DFT results

compound & space group & system & theory & remark & result & experimental value \\
\hline
LiAlO2 & I41/amd & - & PBEsol+D3(BJ) & doubtful: it includes the strain energy of another functional's geometry & E$_{form}$ -2.9 eV/atom & LiAlO2 (phase not stated): formation enthalpy -1188.7 kJ/mol (298 K) \\
TaNb$_{5}$C$_{3}$ (tantalum niobium carbide) & R3, No. 146 & $\mathrm{Ti_{Ta}}$, 1 in 4 & HSE06 & - & D(E) averaged from about 0.4 eV below to about 0.4 eV above E$_{F}$ 0.261 states/eV per atom & - \\
cubic barium fluoride (110) & Fm$\bar{3}$m, No. 225 & 10.9 Å film & r2SCAN & - & surface energy γ 0.5 J/m² & BaF2 (fluorite, Fm-3m): surface energy 0.28 J/m² (controlled cleavage) \\
SrMg2Ag2Sn2 & R-3m & neutral Sr-on-Mg antisite, 28-atom cell & optB88-vdW & - & D(E) averaged from about 0.4 eV below to about 0.4 eV above E$_{F}$ 0.266 states/eV per atom & - \\
InGa3P2As2 & R3m & neutral As-on-P antisite (site 3 of 4), 48-atom cell, from the pure elements & MACE-MPA-0+D3(BJ) (machine-learned potential) & - & E$_{form}$ 0.1 eV & - \\
Ti2WGe2 & P4/mbm & - & r2SCAN & - & E$_{form}$ -0.5 eV/atom & - \\
SnGeSiO$_{6}$ & P312, No. 149 & $\mathrm{Li_{i}}^{0}$, 27-atom cell & r2SCAN & - & calculated largest gap near E$_{F}$ 3.081 eV; calculated gap between the highest occupied and lowest unoccupied levels 0.000 eV & - \\
La2NiCuGe2 & P-6m2 & Lu substituting for La, 1 in 8 & r2SCAN & - & a-axis length 4.184 Å; lattice parameter c 8.408 Å; average of the 12 shortest interatomic distances from the doping site 3.147 Å; relative change in volume per atom -2.111 % & - \\
Sr$_{5}$Ge$_{2}$Si & I4/mcm, No. 140 & $\mathrm{Pb_{Si}}$, 1 in 4 & r²SCAN+SOC & doubtful: it includes the strain energy of another functional's geometry & substitution energy E$_{sub}$ -1.1 eV & - \\
BeCu$_{2}$I$_{4}$ (beryllium copper iodide) & I$\bar{4}$2m, No. 121 & (101)-oriented surface, 15.8 Å film & r²SCAN+D4 & - & electron affinity 2.4 eV & - \\
VWGeSi$_{3}$ & P4mm, No. 99 & - & LDA & - & D(E) averaged from about 0.2 eV below to about 0.2 eV above E$_{F}$ 0.337 states/eV per atom & - \\
Sc$_{4}$AsSe$_{3}$ (100) & I4/mmm, No. 139 & 5.4 Å film & PBEsol & doubtful & D(E) averaged from about 0.2 eV below to about 0.2 eV above E$_{F}$ 0.561 states/eV per atom & - \\
intermetallic Ti$_{4}$NiAgAl$_{6}$ & Imm2, No. 44 & $\mathrm{Vac_{Al}}^{0}$ (site 2 of 6), 24-atom cell & optB86b-vdW & - & D(E) averaged from about 0.4 eV below to about 0.4 eV above E$_{F}$ 0.812 states/eV per atom; spin polarization near the Fermi level -1.93 %; total spin moment m$_{s}$ of the cell 1.471 Bohr magnetons; maximum spin magnetic moment on a single atom 0.240 Bohr magnetons & - \\
antiperovskite Cr$_{3}$PtN & - & $\mathrm{Sn_{Pt}}$, 14.3% Sn & r2SCAN & doubtful & D(E) averaged from about 0.4 eV below to about 0.4 eV above E$_{F}$ 0.794 states/eV per atom; spin polarization near the Fermi level 56.33 %; maximum spin magnetic moment on a single atom 2.541 Bohr magnetons & - \\
Ba2Pt6SiAs & R-3m & - & rev-vdW-DF2 & doubtful: it includes the strain energy of another functional's geometry & E$_{form}$ -0.6 eV/atom & - \\
intermetallic Rh$_{2}$CoAl$_{4}$ & P4/mmm, No. 123 & $\mathrm{Ir_{Rh}}$ (site 1 of 2), 1 in 8 & LDA & - & substitution energy E$_{sub}$ 0.0 eV & - \\
intermetallic Pd$_{13}$Sn$_{2}$ & P$\bar{1}$, No. 2 & - & PBEsol & - & atomic volume 15 A^3/atom & - \\
intermetallic Ti$_{3}$Ru$_{2}$Cu & P4/mmm, No. 123 & - & PBEsol & - & E$_{form}$ -0.5 eV/atom & - \\
Hf3S2SeTe3 & Cm & sheet, 2 layers & rVV10 & - & calculated band-gap energy 0.0 eV & - \\
SnPtS$_{3}$Se & Cm, No. 8 & - & r²SCAN+rVV10 & - & calculated largest gap near E$_{F}$ 0.676 eV; calculated gap between the highest occupied and lowest unoccupied levels 0.676 eV & - \\
SrTeH$_{2}$F$_{4}$ & P$\bar{1}$, No. 2 & - & PBEsol & doubtful: the cell and its end members may not have kept one structure & SrTeF$_{6}$–SrTeH$_{6}$ mixing energy (C2/m endmembers as reference) 60.14 meV per atom & - \\
Cd$_{2}$Hg$_{3}$S$_{3}$Se$_{2}$ & Imm2, No. 44 & - & r²SCAN+D3(BJ)-ATM & - & atomic volume 27 A^3/atom & - \\
SnSi4C3Ge2 & Imm2 & sheet, 1 layer & rev-vdW-DF2 & - & energy of cleavage 0.3 J/m² & - \\
stannite Cu$_{2}$HgSiTe$_{4}$ & I$\bar{4}$2m, No. 121 & - & PBEsol & - & atomic volume 27 A^3/atom & - \\
half-Heusler GdPdBi & - & - & MACE-MPA-0 (machine-learned potential) & - & E$_{form}$ -0.9 eV/atom & - \\
Y$_{3}$Sc$_{5}$N$_{8}$ (yttrium scandium nitride) & Pm, No. 6 & $\mathrm{Vac_{Sc}}^{0}$ (site 1 of 5), 32-atom cell & AM05 & doubtful: the moment doesn't fit the electron count, so bands are partly filled on this k-mesh & total spin moment m$_{s}$ of the cell 1.181 Bohr magnetons; maximum spin magnetic moment on a single atom 0.293 Bohr magnetons & - \\
intermetallic SrCuGa$_{6}$ & P4/mmm, No. 123 & - & r2SCAN & - & a-axis length 4.393 Å; lattice parameter c 7.832 Å & - \\
ordered HgS$_{0.1}$Se$_{0.1}$Te$_{0.8}$ & P1 & $\mathrm{Bi_{Te}}$ center (site 7 of 8), 1 in 16 & r2SCAN & - & substitution energy E$_{sub}$ 1.2 eV & - \\
L12 TiPd$_{3}$ & - & $\mathrm{Fe_{Ti}}$, 1 in 8 & PBEsol & doubtful & substitution energy E$_{sub}$ 2.0 eV & - \\
Ca5MgZn2 & Fmmm & neutral Zn interstitial, 32-atom cell, from the pure elements & HSE06 & doubtful: it includes the strain energy of another functional's geometry & E$_{form}$ 0.4 eV & - \\
Ti$_{4}$AuSiN$_{2}$ & P$\bar{6}$m2, No. 187 & $\mathrm{N_{Si}}^{0}$, 32-atom cell & SOGGA & - & D(E) averaged from about 0.4 eV below to about 0.4 eV above E$_{F}$ 0.493 states/eV per atom & - \\
Hf$_{5}$Ti$_{2}$C$_{7}$ (hafnium titanium carbide) & C2/m, No. 12 & $\mathrm{Si_{C}}$ (site 2 of 4), 1 in 21 & r2SCAN & - & D(E) averaged from about 0.4 eV below to about 0.4 eV above E$_{F}$ 0.155 states/eV per atom & - \\